Calculated properties

Q: What does PBEsol on HSE06 geometries give for Mo at an interstitial site in m-hafnium oxide (charge -1, spin 1/2, about C1 symmetry, nucleus: O with 4 Hf at 2.16 to 2.25 Å, 3.04 Å from the atom with the most spin)?
A: The isotropic ¹⁷O hyperfine coupling a is -31.0 MHz, the axial ¹⁷O hyperfine coupling b (A∥ = a + 2b) is -4.55 MHz, the quadrupole coupling eQVzz/h of ¹⁷O is -0.57 MHz and the net spin on the atom (in its Voronoi cell) is 0.047 electrons.

Task: estimate the HSE06 result for Sc on Si's site in α-quartz SiO2 (P3221) (charge +1, spin 1, about C1 symmetry, nucleus: O with 2 Si at 1.61 Å, 2.57 Å from the atom with the most spin) (remark: a lower, rearranged state exists).
Answer: isotropic ¹⁷O hyperfine coupling a -9.27 MHz, axial ¹⁷O hyperfine coupling b (A∥ = a + 2b) -2.45 MHz, quadrupole coupling eQVzz/h of ¹⁷O -5.35 MHz, field-gradient asymmetry η 0.27, net spin on the atom (in its Voronoi cell) 0.026 electrons and net s spin on the atom (in its PAW sphere) 0.002 electrons